| formula | symmetry | case | method | remark | Q_vac (equilibrium, from the most stable site) [eV] |
|---|---|---|---|---|---|
| cubic Ta | #229 | Al solute | PBEsol on r2SCAN geometries | the same calculation in r2SCAN missed its lab check on differences between solutes | 3.76 |
| hexagonal Ru | #194 | Hf solute | optB86b-vdW on r2SCAN geometries | the same calculation in r2SCAN missed its lab check on differences between solutes | 4.79 |